First-principles data

Crystal, Symmetry, System, Functional, Remark, Result
NaTi5Se8, No. 12, "neutral Se_i center, 28 atoms/cell", HSE06, -, density of states within about 0.4 eV of the Fermi level 0.367 states/eV per atom
YRhAu2, No. 139, "neutral Au_Rh center, 36-atom simulation cell, with respect to the elemental phases", N12, doubtful: it includes the strain energy of another functional's geometry, defect formation energy -0.3 eV